Ag2GeTe2S in Cmc21, at 3 GPa by B1WC -> calculated bandgap 0.86 eV
Ga$_2$AsTe in R$\bar{3}$m by PET-MAD-S 1.6 (machine-learned potential) -> bulk elastic modulus 65 GPa